Computed values

MgRhSi2 in Cmcm was studied in r2SCAN, where its spectral position of the reflectivity minimum equals 620 nm and its R_min at the reflectivity dip equals 46 %.

Within r2SCAN+rVV10, N4I in Pna21 is found to have an average volume per atom of 26.2 Å3/atom.

Within r2SCAN, GdOF in P4/nmm is found to have a magnetic moment per atom of 0.00 Bohr magnetons per atom.

Within r2SCAN, Sc2Co2Ge in Immm is found to have a magnetic moment per atom of 0.20 Bohr magnetons per atom.

ScCoNiSi2 in I-4m2 was studied in r2SCAN, where its minimum Co–Si interatomic distance equals 2.25 Å, its minimum Ni–Si interatomic distance equals 2.25 Å and its minimum Sc–Si interatomic distance equals 2.93 Å.

NbFeSi in Cmcm was studied in r2SCAN, where its unscreened plasma frequency equals 2.52 eV, its root-mean-square Fermi velocity equals 2.68 ×10⁵ m/s, its ρ_0 × λ equals 22.8 ×10⁻¹⁶ Ω m², its minimum plasma energy ħω_p equals 2.51 eV, its highest plasma frequency ω_p in any direction equals 2.54 eV and its best-axis ρλ equals 22.4 ×10⁻¹⁶ Ω m².

Within r2SCAN+U, CaMgCrO4F in C2/c is found to have a heat of formation of -2.84 eV atom⁻¹.

Within HSE06, Ca(NH2SO3)2·4H2O in C2/c is found to have a theoretical E_g^dir of 6.82 eV and a theoretical electronic band gap E_g with SOC included of 6.77 eV.

Mg14MnVO16 in P4/mmm was studied in r2SCAN, where its mean-field ordering temperature equals 192 K, its Curie–Weiss temperature equals -167 K, its energy span of the magnon dispersion equals 35 meV and its speed of the fastest magnons equals 14 km s⁻¹.

Y2InN in Cmcm was studied in r2SCAN, where its minimum Y–N interatomic distance equals 2.42 Å and its In–In nearest-neighbor distance equals 2.92 Å.

Li2CdZrF8 in I-4 was studied in r2SCAN, where its heat of formation equals -3.40 eV atom⁻¹.

Within r2SCAN+U, UPuO4 in R-3m is found to have an effective density of states at the valence band edge at room temperature of 2.2e+20 per cm³, a separation of the two highest valence bands in the VBM spin channel of 0.16 eV and an energy separation between the spin-up and spin-down valence-band maxima of 2.50 eV.